With r²SCAN+D4, we obtain for GaAsCl8 in P-4 a crystallographic density Dx of 2.57 g/cm3 and an energy above the lowest-energy combination of other phases of -18 meV per atom. Calculations on rhombohedral Ag2 Sn2 Sr1 Te4 in R-3m with r²SCAN+rVV10 yield a formation energy from the elements of -0.56 eV per atom. Calculations on SrMgSbH in P3m1 (temperature: 600, doping: 20) with r²SCAN's bands with HSE06's correction to the gap (with spin-orbit coupling) yield a theoretical Eg with SOC (negative values indicate band overlap) of 1.97 eV. Calculations on tetragonal Be1 Na2 O4 Ti1 in I-4 with r2SCAN yield a crystallographic density Dx of 2.94 g/cm3, an energy above the lowest-energy combination of other phases of 64 meV per atom and a cohesive energy of 5.43 eV per atom.